Calculated properties

Formula, Space group, Case, Functional, Remark, Result, experiment
A-type lanthanum oxide, -, strained +3.6% in shear between [0001] and [11-20], evGW0@r2SCAN, -, computed band gap 5.70 eV, unstrained La2O3 (P-3m1): band gap = 6.0 eV
SrPb2Bi, P4/mmm, +1.6% biaxial strain in the (110) plane, GGA-PBEsol, doubtful, density of states within about 0.2 eV of the Fermi level 0.565 states/eV per atom, -
LiTeO3F, No. 12, -, r²SCAN, -, mean electron mass 0.67 electron masses, -
InAl2AsSb2, P3m1, -, GGA-PBEsol, -, volume 28.7 Å³ per atom, -
FeCo3B2, No. 42, -, r²SCAN, -, energy of formation -0.23 eV per atom, -
CuZn2AlS4, No. 121, -, AM05, -, volume 18.8 Å³ per atom, -
LiTiIrSn, No. 216, -, GGA-PBEsol, -, volume 15.2 Å³ per atom, -
CaAgGa3, No. 119, -, GGA-PBEsol, -, "elastic constant C33 116.6 GPa; elastic constant C44 29.32 GPa; Drude plasma energy (mean over directions) 5.689 eV; Drude plasma energy (in the basal plane) 5.486 eV; Drude plasma energy (along c) 6.075 eV; resistivity times mean free path, ρλ (mean over directions) 13.07 10⁻¹⁶ Ω m²", -